Computed values

compound  space group  case  theory  remark  result
Ru2 Si1  Pnma, No. 62  off-stoichiometric, +0.2 at.% Ru  PBEsol + dilute-defect thermodynamics  the same calculation in r2SCAN missed its lab check on diffusion in compounds  Q$_{eff}$ (Ru vacancy, ∥ c, 300 °C), formation plus migration 4.00 eV; Q$_{eff}$ (Si vacancy, ∥ c, 300 °C), formation plus migration 4.47 eV; apparent activation energy for diffusion parallel to c by the Ru interstitial mechanism at 300 °C, formation and migration energies combined 4.48 eV
methylated amorphous SiO2 (a model of SiOCH), with 2.8 Si-CH3 and 1.4 OH per nm²  -  reaction [C2H3O2]* + Ru(C6H6)(chd) → [C2H3O2]Ru(C6H6)* + chd (Ru(C6H6)(chd) = (benzene)(1,3-cyclohexadiene)ruthenium) at a full inhibitor layer of acetic acid (bound by AcOH + OH* → C2H3O2* + H2O; 0.7 per nm²), 1.45 nm² cell  optB88-vdW//r²SCAN+rVV10  not checked against measurements; from a constrained structure, not a true saddle; one patch of a glass that a learned potential made; the products lie above the transition state; the slab may have a lower form  ΔE‡ relative to the separated reactants 2.09 eV
aqueous C$_6$H$_6$O$_7$²⁻ ion  -  singlet, closed by a hydrogen bond from an acidic OH to another of its oxygens, protonated at alcohol O and carboxyl O; ligand, in any protonation state: citrate  ωB97M-V/SMD//B3LYP-D4 with 12 explicit outer waters  -  avg. total IAO charge on outer H₂O -0.60 e
clean Ru(0001) compared with amorphous SiO$_2$ with an OH density of 4.1 nm⁻²  -  initial uptake of (tert-butylimido)tris(dimethylamido)tantalum after the inhibitor aniline (100 Pa; a layer with a one-molecule gap in each cell wherever it stays), gas-phase precursor at a pressure of 10 Pa  transition-state theory on optB88-vdW//r²SCAN+rVV10 (no better than guessing on published processes)  r2SCAN+rVV10 missed its lab check on sticking probabilities; first steps on ideal surfaces, not a film's selectivity; one patch of a glass that a learned potential made; the slab has a lower form; this approach missed its lab check on selectivity; uptake on Ru(0001) may be too high  log10 of the uptake selectivity for Ru(0001) over SiO$_2$ (ratio of rates) at 150 °C 0.0
gas-phase reaction GaCl2(NH2) → GaCl2 + NH2  -  -  a collision-limit estimate on ωB97M-V//PBE0-D3(BJ)  not checked against measurements  log10 of the upper-bound first-order rate constant (s⁻¹) in the high-pressure limit at 200 °C -21.6; log10 of the upper-bound first-order rate constant (s⁻¹) in the high-pressure limit at 300 °C -14.7; log10 of the upper-bound first-order rate constant (s⁻¹) in the high-pressure limit at 400 °C -9.9
the gas-phase reaction MoHF3 → MoF2 + HF  -  -  PBE0-D3(BJ)  -  imaginary frequency of the transition state (absolute value) 344 cm⁻¹; r‡(Mo···H), breaking 2.090 angstrom; r‡(Mo···F), breaking 2.211 angstrom; forming F-H bond length in the transition state 0.998 angstrom
indium gallium zinc oxide (ZnInGaO$_4$)  R3m, No. 160  Er dopant on a Zn site, ordered model, q = +1, n$_{def}$ = 1×10²⁰ cm⁻³, without phonon-carrier scattering  HSE06 (partly with r²SCAN force constants) + T-matrix and Boltzmann transport  the same calculation in r2SCAN missed its lab check on dopants that give free carriers; the defect's scattering is probably a little low; the real, disordered material conducts heat much less well  κ$_L$ (⊥ c, 300 K) 20.4 W/(m K); κ$_L$ ∥ c at 300 K 15.4 W/(m K)
amorphous oxide of In and Ga in the atomic ratio 3:1  -  O atom (bonded to 2 In and 1 Ga; 2.52 Å from the defect) at an O vacancy holding one H (charge -1; as H on metal; the missing O was bonded to 1 In and 2 Ga; nearest metals Ga at 1.7 Å, Ga at 1.9 Å, In at 2.0 Å, In at 3.2 Å and Ga at 3.2 Å)  r²SCAN  not checked against measurements; a learned potential made the glass; it may ionize in a larger cell; metals trap two of the electrons, and in HSE06 such forms are almost never as stable as charge +1; without the cell's charged background, about 0.2 eV higher per unit of positive charge; with the core hole its sign may differ  ΔE$_B$(O 1s, initial state) with respect to the pristine-film O average -0.11 eV; O 1s binding energy shift in the initial-state approximation, relative to the same atom without the defect -0.02 eV